First-principles data

* La2Pt3Zn4In in #115, neutral platinum on the zinc site (site 2 of 3), 30-atom simulation cell: r2SCAN+D3(BJ)-ATM density of states within about 0.4 eV of the Fermi level 0.498 states/eV per atom
* YAg5 in #216, substitutional platinum on the silver site (6-fold site), site fraction 1/20: hybrid DFT (HSE06) density of states within about 0.4 eV of the Fermi level 0.421 states/eV per atom
* Mg2RhAu in Fm-3m: DFT (r2SCAN) density of states within about 0.4 eV of the Fermi level 0.368 states/eV per atom
* YPd3Au4 in #12: hybrid DFT (HSE06) density of states within about 0.4 eV of the Fermi level 0.365 states/eV per atom
* W2MoVSe8 in #25, substitutional niobium on the tungsten site (site 2 of 2), site fraction 1/4: r2SCAN+rVV10 density of states within about 0.4 eV of the Fermi level 0.446 states/eV per atom
* Pd3Bi2S2 in #199, neutral palladium interstitial, 28-atom simulation cell: DFT (PBEsol) density of states within about 0.4 eV of the Fermi level 0.292 states/eV per atom
* NbMoNi14 in P4/mmm, Zn substituting for Ni (site 2 of 5), 1 in 28: DFT (r2SCAN) density of states within about 0.4 eV of the Fermi level 0.899 states/eV per atom, spin polarisation near the Fermi level -43.78 %, net spin moment of the cell 5.83 μB, largest spin moment on one atom 0.841 μB
* WP2 in #36, substitutional tin on the phosphorus site (4-fold site), site fraction 1/24: DFT-LDA density of states within about 0.4 eV of the Fermi level 0.225 states/eV per atom